Calculated properties

| Compound | Symmetry | Functional | Resistivity at 300 K [μΩ cm] |
|---|---|---|---|
| orthorhombic TaNbPt | #69 | r2SCAN meta-GGA | 44 |
| tetragonal SrAgIrGe₂ | #119 | r2SCAN meta-GGA | 27 |